{"compound": "BaZn2P2", "space_group": "I4/mmm, No. 139", "method": "r2SCAN", "mean electron effective mass [electron masses]": 0.29}
{"compound": "NaBa3Sm3Si6O20", "space_group": "Ama2", "method": "r2SCAN", "mean electron effective mass [electron masses]": 0.51}
{"compound": "CeBr3F", "space_group": "Pmma, No. 51", "method": "r2SCAN+rVV10", "mean electron effective mass [electron masses]": 20.00}
{"compound": "Zn4Se3S", "space_group": "P-43m, No. 215", "method": "r2SCAN", "mean electron effective mass [electron masses]": 0.15}
{"compound": "C14H12N2O4", "space_group": "P-1", "method": "r2SCAN+rVV10", "mean electron effective mass [electron masses]": 3.10}
{"compound": "stannite copper cadmium germanium selenide", "method": "r2SCAN", "mean electron effective mass [electron masses]": 0.05}
{"compound": "LaPuCd2Sb2O2", "space_group": "P4mm", "method": "r2SCAN", "mean electron effective mass [electron masses]": 5.70}
{"compound": "C4H6N8O4", "space_group": "Fdd2, No. 43", "method": "r2SCAN+rVV10", "mean electron effective mass [electron masses]": 9.40}